DFT results

cubic BN, Ni interstitial defect, defect charge +2, spin moment 2 μB, concentration 1·10²⁰ cm⁻³, neglecting scattering by free electrons and holes by HSE06 (partly with r²SCAN force constants) + T-matrix and Boltzmann transport (remark: the same calculation in r2SCAN missed its lab check on dopants that give free carriers; the defect's scattering is probably a little low; leaves out scattering by the defect's spin or reorientation) -> phonon thermal conductivity at 200 K 432 W/m·K, phonon thermal conductivity at 400 K 240 W/m·K, phonon thermal conductivity at 600 K 213 W/m·K
diamond-cubic Ge (Fd-3m), Be on Ge's site, charge -2, no free-carrier scattering, 1e20 defects/cm³ by HSE06 (partly with r²SCAN force constants) + T-matrix and Boltzmann transport (remark: the same calculation in r2SCAN missed its lab check on dopants that give free carriers; from a small supercell, whose images affect the defect strongly) -> phonon thermal conductivity at 200 K 75.4 W/m·K, phonon thermal conductivity at 400 K 39.5 W/m·K, phonon thermal conductivity at 600 K 26.7 W/m·K
wurtzite AlN (P63mc), Ta on Al's site, neutral, 2 unpaired electrons, 1e20 defects/cm³, averaged over directions by HSE06 (partly with r²SCAN force constants) + T-matrix and Boltzmann transport (remark: the same calculation in r2SCAN missed its lab check; leaves out scattering by the defect's spin or reorientation) -> phonon thermal conductivity at 200 K 130 W/m·K, phonon thermal conductivity at 400 K 87.5 W/m·K, phonon thermal conductivity at 600 K 65.9 W/m·K
wurtzite ZnO (P63mc), Ta on Zn's site, charge +3, no free-carrier scattering, 1e20 defects/cm³, averaged over directions by PBEsol (partly with r²SCAN force constants) + T-matrix and Boltzmann transport (remark: the same calculation in r2SCAN missed its lab check on dopants that give free carriers; the defect's scattering is probably a little low) -> phonon thermal conductivity at 200 K 25.5 W/m·K, phonon thermal conductivity at 400 K 15.7 W/m·K, phonon thermal conductivity at 600 K 11.2 W/m·K
cubic AlP, Al-site In, charge q = 0, n_def = 1×10²⁰ cm⁻³ by r²SCAN + T-matrix and Boltzmann transport (remark: this method missed its lab check) -> phonon thermal conductivity at 200 K 64.7 W/m·K, phonon thermal conductivity at 400 K 37.5 W/m·K, phonon thermal conductivity at 600 K 26.5 W/m·K
3C-SiC (F-43m), Sb on Si's site, charge +1, no free-carrier scattering, 1e20 defects/cm³ by HSE06 (partly with r²SCAN force constants) + T-matrix and Boltzmann transport (remark: the same calculation in r2SCAN missed its lab check on dopants that give free carriers; the defect's scattering is probably a little low; may not be converged in the phonon mesh; from a small supercell, whose images affect the defect strongly) -> phonon thermal conductivity at 200 K 276 W/m·K, phonon thermal conductivity at 400 K 173 W/m·K, phonon thermal conductivity at 600 K 126 W/m·K
wurtzite GaN, Ga-site Zr, +1 charge state, 1 × 10²⁰ defects per cm³, excluding scattering by free carriers, isotropic average by r²SCAN + T-matrix and Boltzmann transport (remark: this method missed its lab check on dopants that give free carriers; the defect's scattering is probably a little low) -> phonon thermal conductivity at 200 K 221 W/m·K, phonon thermal conductivity at 400 K 119 W/m·K, phonon thermal conductivity at 600 K 82.4 W/m·K
diamond cubic Si (No. 227), Pt interstitial defect, charge q = 0, n_def = 1×10²⁰ cm⁻³ by r²SCAN + T-matrix and Boltzmann transport (remark: this method missed its lab check; rough, as an atom is too loosely held to be harmonic) -> phonon thermal conductivity at 200 K 63.0 W/m·K, phonon thermal conductivity at 400 K 43.4 W/m·K, phonon thermal conductivity at 600 K 33.4 W/m·K